DFT results

r2SCAN predicts that LuHOSe(010) (P2₁/m, monoclinic) (5.8 Å film) has a surface energy of 0.8 J/m2.